* ordered Hf$_{0.5}$Zr$_{0.5}$O$_{2}$ (Pc), defect pair of Al at the Hf position and Sr at the Hf position, ferroelectric orthorhombic phase with alternating (001) planes of Hf and Zr, q = -3: r²SCAN Bader charge of one O atom 2.9 Å from the defect center (higher value of the 2 types at that distance) -1.33 e, atoms-in-molecules (AIM) charge of one oxygen atom 3.4 Å from the defect's center -1.31 e, Bader charge of one O atom 3.6 Å from the defect center (lower value of the 2 types at that distance) -1.44 e, Bader charge of one O atom 3.6 Å from the defect center (higher value of the 2 types at that distance) -1.29 e, atoms-in-molecules (AIM) charge of one oxygen atom 3.8 Å from the defect's center -1.32 e, atoms-in-molecules (AIM) charge of one oxygen atom 4.0 Å from the defect's center -1.33 e
* cubic yttrium oxide, diffusion of the La$_\text{Y}$-V$_\text{Y}$ complex, path: the lowest for long-range travel, charge -3: HSE06 (remark: a rival form or path lies close; not checked against measurements) pressure derivative of the migration barrier, dE_m/dP -0.3 Å^3, rate of change of the diffusion barrier with equibiaxial tensile strain in the (001) plane, lowest value over orientations -138 meV/%, rate of change of the diffusion barrier with equibiaxial tensile strain in the (001) plane, highest value over orientations 138 meV/%, lowest (signed) strain coefficient of the migration energy among orientations, under uniaxial tension along [110] -142 meV/%, maximum strain derivative of the migration barrier over orientations, uniaxial stress along [110] (tensile strain positive) 88 meV/%
* wurtzite ZnO (P63mc), Ag on Zn's site next to Na on Zn's site, charge -1, spin 1/2, about Cs symmetry, nucleus: O with 3 Zn at 1.94 to 1.95 Å and 1 Ag at 2.26 Å, 2.26 Å from the atom with the most spin, mean of 2 alike: PBEsol on HSE06 geometries (remark: sensitive to the k-mesh) isotropic part of the ¹⁷O hyperfine tensor -18.1 MHz, ¹⁷O anisotropic hfi parameter (A∥ − a)/2 -14.6 MHz, Voronoi spin population of the atom 0.091 electrons
* zinc-blende gallium arsenide, Na at the Ga position, charge -1, spin 1/2, about C3v symmetry, nucleus: As with 4 Ga at 2.45 to 2.46 Å, 3.59 Å from the atom with the most spin, mean of 3 alike: HSE06 (remark: the isotropic part lacks core polarization; in a test radical the isotropic part was over 25% off the all-electron value) ⁷⁵As A-tensor principal value closest to zero 12.8 MHz, arsenic-75 hyperfine tensor eigenvalue with the middle absolute value 14.5 MHz, arsenic-75 hyperfine tensor eigenvalue with the largest absolute value 70.2 MHz